Simulation summary

Within DFT-r2SCAN, CaIr2O6 (Pnma) is found to have a bulk over shear modulus of 1.93, a longitudinal sound speed of 5.69 km/s, a transverse sound speed of 3.15 km/s, a mean sound speed of 3.51 km/s, a Debye temperature of 461 K and a minimum lattice thermal conductivity of 1.3 W/(m K).
Within DFT-r2SCAN, MnMg2SrN4 (Pmn21) is found to have a magnetic moment of 0.12 μB/atom.